First-principles data

Compound	Space group	Case	Method	Remark	Energy relative to the NiAs type structure [meV/atom]
TcN	Pm-3m	-	DFT-PBEsol	doubtful: it includes the strain energy of another functional's geometry	-89.22
ScTe (scandium monotelluride)	P6_3/mmc, hexagonal	starting from the P63/mmc structure	PET-OMAD-S (machine-learned potential)	-	2.150
zincblende chromium(II) selenide	-	-	DFT-r2SCAN	doubtful: it includes the strain energy of another functional's geometry	154.7
MoN (molybdenum mononitride)	I4/mmm, tetragonal	-	DFT (LDA)	doubtful: it includes the strain energy of another functional's geometry	346.8
rock-salt zirconium nitride	Fm-3m, cubic	-	LAK	doubtful: it includes the strain energy of another functional's geometry	-331.5
WN (tungsten mononitride)	C2/m, monoclinic	-	r2SCAN+rVV10	doubtful: it includes the strain energy of another functional's geometry	54.57